Simulation summary

## a-In-Ga-O (cation ratio In:Ga = 1:2), Ga atom (bonded to 4 O at 1.81 to 1.89 Å) (the highest in coupling of 3 such), defect-free, quenched sample 2
r2SCAN results
remark: such values missed their lab check; a learned potential made the glass; the sign means little, as η is near 1
⁷¹Ga quadrupolar coupling constant C_Q: -10.5 MHz
asymmetry parameter of the nuclear quadrupole interaction: 0.99

## a-InGaZnO$_4$, Ga atom (bonded to 5 O; 3.90 Å from the defect) at an O vacancy (charge 0; the missing O was bonded to 2 In, 1 Ga and 1 Zn; nearest metals Ga at 1.4 Å, In at 2.0 Å, Zn at 2.5 Å, In at 2.7 Å and Zn at 3.2 Å)
LAK on r2SCAN geometries results
remark: such values missed their lab check; a learned potential made the glass; the sign means little, as η is near 1
⁷¹Ga quadrupolar coupling constant C_Q: -7.8 MHz

## a-Ga$_2$O$_3$, Ga atom (bonded to 4 O; 3.16 Å from the defect) at an O vacancy (charge 0; the missing O was bonded to 3 Ga; nearest metals Ga at 1.3 Å, Ga at 1.7 Å, Ga at 3.0 Å, Ga at 3.2 Å and Ga at 3.3 Å)
HSE06 on r2SCAN geometries results
remark: such values missed their lab check; a learned potential made the glass; includes a lasting rearrangement of the glass
⁷¹Ga quadrupolar coupling constant C_Q: 19.6 MHz

## a-Ga-Zn-O (cation ratio Ga:Zn = 5:1), Ga atom (neighbours O at 1.76, 1.84 and 1.86 Å; H at 1.62 Å; nearest metal Ga at 2.95 Å; 1.62 Å from the defect) at an O vacancy holding one H (charge +1; as H on metal; the missing O was bonded to 3 Ga; nearest metals Ga at 1.7 Å, Ga at 1.8 Å, Ga at 2.2 Å, Ga at 3.5 Å and Ga at 3.5 Å)
LAK on r2SCAN geometries results
remark: such values missed their lab check; a learned potential made the glass
⁷¹Ga quadrupolar coupling constant C_Q: -25.9 MHz
asymmetry parameter of the nuclear quadrupole interaction: 0.39

## In-Ga-Zn oxide (amorphous, 1:2:1 metal atomic ratio), Ga atom (bonded to 4 O at 1.81 to 1.91 Å), defect-free, quenched sample 1
r2SCAN results
remark: such values missed their lab check; a learned potential made the glass
⁷¹Ga quadrupolar coupling constant C_Q: 29.6 MHz
asymmetry parameter of the nuclear quadrupole interaction: 0.70

## In-Ga-Zn oxide (amorphous, 1:4:1 metal atomic ratio), Ga atom (bonded to 4 O at 1.82 to 1.90 Å) (the highest in coupling of 3 such), defect-free, quenched sample 1
LAK on r2SCAN geometries results
remark: such values missed their lab check; a learned potential made the glass
⁷¹Ga quadrupolar coupling constant C_Q: 13.4 MHz

## In-Ga-Zn oxide (amorphous, 1:3:6 metal atomic ratio), Ga atom (bonded to 5 O; 3.62 Å from the defect) at an O vacancy (charge +2; the missing O was bonded to 1 In and 3 Zn; nearest metals Zn at 2.2 Å, In at 2.4 Å, Zn at 2.8 Å, Ga at 3.0 Å and Zn at 3.0 Å)
LAK on r2SCAN geometries results
remark: such values missed their lab check; a learned potential made the glass
⁷¹Ga quadrupolar coupling constant C_Q: -20.4 MHz

## In-Ga-Zn oxide (amorphous, 1:3:2 metal atomic ratio), Ga atom (bonded to 4 O; to 5 O without the defect; 3.94 Å from the defect) at interstitial H (charge -1; as a hydroxyl; nearest metals Ga at 2.3 Å, Zn at 2.5 Å, Ga at 2.8 Å, Zn at 2.8 Å and Ga at 2.9 Å)
r2SCAN results
remark: such values missed their lab check; a learned potential made the glass; metals trap two of the electrons, and in HSE06 such forms are almost never as stable as charge +1
⁷¹Ga quadrupolar coupling constant C_Q: -27.0 MHz
asymmetry parameter of the nuclear quadrupole interaction: 0.71

## amorphous In-Ga-Zn oxide (In:Ga:Zn = 4:2:3), Ga atom (bonded to 4 O; 3.94 Å from the defect) at interstitial H (charge +1; as a hydroxyl; nearest metals Ga at 2.5 Å, In at 2.5 Å, In at 2.6 Å, Ga at 2.7 Å and In at 2.8 Å)
HSE06 on r2SCAN geometries results
remark: such values missed their lab check; a learned potential made the glass
⁷¹Ga quadrupolar coupling constant C_Q: 15.1 MHz

## a-In-Ga-O (cation ratio In:Ga = 1:1), Ga atom (bonded to 5 O; 3.98 Å from the defect) at interstitial H (charge +1; as a hydroxyl; nearest metals Ga at 2.4 Å, In at 2.7 Å, Ga at 3.0 Å, Ga at 3.0 Å and In at 3.1 Å)
LAK on r2SCAN geometries results
remark: such values missed their lab check; a learned potential made the glass
⁷¹Ga quadrupolar coupling constant C_Q: 15.9 MHz

## In-Ga-Zn oxide (amorphous, 3:2:1 metal atomic ratio), Ga atom (bonded to 5 O; to 6 O without the defect; 2.13 Å from the defect) at an O vacancy (charge +2; the missing O was bonded to 3 In and 1 Ga; nearest metals Ga at 2.1 Å, In at 2.3 Å, In at 2.4 Å, In at 2.8 Å and Zn at 2.9 Å)
r2SCAN results
remark: such values missed their lab check; a learned potential made the glass; includes a lasting rearrangement of the glass
⁷¹Ga quadrupolar coupling constant C_Q: 9.4 MHz
asymmetry parameter of the nuclear quadrupole interaction: 0.30

## amorphous In-Ga-Zn oxide (In:Ga:Zn = 2:1:1), Ga atom (bonded to 5 O at 1.85 to 1.97 Å), defect-free, quenched sample 1
r2SCAN with semicore states results
remark: such values missed their lab check; a learned potential made the glass
⁷¹Ga quadrupolar coupling constant C_Q: 8.0 MHz